DFT results

Hf3Te2 (space group I4/mmm), Co substituting for Hf (10-fold site), 1 in 15
functional: HSE06 hybrid DFT
density of states within about 0.4 eV of the Fermi energy: 0.340 states/eV per atom
spin polarization near the Fermi level: 2.38 %
M_tot per cell: 2.201 Bohr magnetons
largest local magnetic moment (spin contribution): 2.046 Bohr magnetons